Simulation summary

formula & functional & C···C distance in the TS, breaking bond [Å] & ν$_{imag}$ of the transition state (magnitude, slab frozen) [1/cm] & net charge on the adsorbate at the saddle point (Bader partitioning) [e] & zero-point energy correction to the forward activation energy [eV] \\
\hline
CCO* → CO* + C* on Ru(10-11) & rev-vdW-DF2 & 1.67 & 371 & -0.99 & -0.09 \\
elementary step C$_2$H$_2$* → 2CH* on the Mo(110) surface & rev-vdW-DF2 & 2.02 & 446 & -1.48 & -0.09 \\
dissociation step *CHCHO → *HCO + *CH on the (211) facet of Rh & rev-vdW-DF2 & 1.80 & 489 & -0.53 & -0.09 \\
reaction step c-C5H5* → CHCHCHCHCH* over Ir(111) & rev-vdW-DF2 & 2.02 & 478 & -0.24 & -0.09 \\